Calculated properties

Compound, Symmetry, System, Functional, Remark, Result
alpha-Al₂O₃, R3̄c, "vacancy–Hf defect pair (V_Al–Hf_Al), charge +2, spin 2, about C1 symmetry, nucleus: O with 3 Al at 1.90 to 2.05 Å, 2.84 Å from the atom with the most spin", HSE06 hybrid DFT, the ground state is unsure, p contribution to the site's PAW-sphere spin magnetisation 0.659 electrons
gas-phase reaction RhH(PF3)4 → RhH(PF3)3 + PF3, -, -, a collision-limit estimate on CCSD(T)//PBE0-D3(BJ), not checked against measurements, log10 of an upper bound on the high-pressure rate constant in s⁻¹ at 200 °C 5.5; log10 of an upper bound on the high-pressure rate constant in s⁻¹ at 300 °C 8.1; log10 of an upper bound on the high-pressure rate constant in s⁻¹ at 400 °C 9.8